Calculated properties

Crystal, Theory, Remark, Activation energy for migration of the Sn–vacancy pair on Rh sites [eV]
Sn lattice diffusion in face-centred cubic Rh, DFT-r2SCAN, this method missed its lab check, 1.92